Simulation summary

[GGA-PBEsol] NbWB (space group Cmcm, No. 63): average volume per atom = 12.7 A^3/atom
[SCAN+rVV10] HgBe3S2Se2 (space group Pmm2, No. 25), +1.6% biaxial strain in the (001) plane: average volume per atom = 18.4 A^3/atom
[r²SCAN] Ga3AlAs2Sb2 (space group Pmm2, No. 25): average volume per atom = 25.8 A^3/atom
[PET-MAD-S 1.6 (machine-learned potential)] HfZr2Al (space group I4/mmm, No. 139): average volume per atom = 21.0 A^3/atom
[PBEsol+D3] BaCaSe2 (space group R-3m, No. 166): average volume per atom = 29.5 A^3/atom
[GGA-PBEsol] Ga2PAs (space group Cm, No. 8): average volume per atom = 21.3 A^3/atom
[SCAN+rVV10] Mg4TiSiO8 (space group F-43m, No. 216): average volume per atom = 9.8 A^3/atom
[r²SCAN] Ga3PSb2 (space group I-4m2, No. 119), at 1 GPa: average volume per atom = 25.4 A^3/atom